formula; symmetry; system; theory; remark; result
W3Pd2; I4/mmm; +3% biaxial strain in the (110) plane; HSE06 hybrid DFT; -; "density of states within about 0.2 eV of the Fermi level 0.609 states/eV per atom; mean in-plane stress, positive in tension 2.382 GPa"
CrCu5As; P4/mmm; -; DFT (PBEsol); not the ground state; "density of states within about 0.2 eV of the Fermi level 0.571 states/eV per atom; spin polarisation near the Fermi level 7.29 %; largest spin moment on one atom 3.243 μB; magnetocrystalline anisotropy per volume (positive for an easy axis) -0.143 MJ/m³; orbital moment of the most magnetic element -0.018 μB"
Nb2W3Mo4; P-3m1; -; optB86b-vdW; -; density of states within about 0.2 eV of the Fermi level 0.435 states/eV per atom
PbGe₃S₄; Pmmm, No. 47; -; DFT (PBEsol); -; density of states within about 0.2 eV of the Fermi level 0.018 states/eV per atom
Pd4Ni4Pt; I4/mmm; -; DFT (PBEsol); -; "density of states within about 0.2 eV of the Fermi level 1.555 states/eV per atom; spin polarisation near the Fermi level -71.51 %; largest spin moment on one atom 0.797 μB"
Ge₅Si₄C; Imm2, No. 44; (001) biaxial strain, ε = -1.5%; GFN1-xTB (tight binding); -; density of states within about 0.2 eV of the Fermi level 0.094 states/eV per atom
Ti₄CoPd; P4/mmm, No. 123; -; DFT-LDA; -; "density of states within about 0.2 eV of the Fermi level 0.908 states/eV per atom; largest spin moment on one atom 0.000 μB; spin polarisation near the Fermi level 0.01 %"
Ni₂NbGe₂; I4/mmm, No. 139; -; HSE06 hybrid DFT; -; density of states within about 0.2 eV of the Fermi level 0.298 states/eV per atom
Ca₃CuN₂O; P4/mmm, No. 123; -; HSE06 hybrid DFT; -; "density of states within about 0.2 eV of the Fermi level 0.388 states/eV per atom; shear modulus (Hill average) 46.14 GPa; Young's modulus (Hill average) 119.3 GPa; elastic constant C11 130.7 GPa; elastic constant C12 86.07 GPa; elastic constant C13 51.03 GPa"
InGeP; P3m1; -; HSE06 hybrid DFT; -; "density of states within about 0.2 eV of the Fermi level 0.263 states/eV per atom; mean Fermi velocity 10.90 10⁵ m/s"
ZrV₂C; Cmcm, No. 63; (010) biaxial strain, ε = -1.2%; DFT (PBEsol); -; "density of states within about 0.2 eV of the Fermi level 0.741 states/eV per atom; energy relative to the unstrained cell 4.826 meV/atom; mean in-plane stress, positive in tension -5.071 GPa"
CaIn2Sb; P4/mmm; on the lattice of CaIn2Bi; r2SCAN meta-GGA; -; density of states within about 0.2 eV of the Fermi level 0.403 states/eV per atom